DFT results

Within DFT-PBE, phosphorus at the carbon position in rhombohedral In2CTe (space group R3m, #160) (1-in-7 replacement) (remark: doubtful) is found to have a length of lattice vector c of 22.17 Å and a change in average atomic volume of 3.627 %.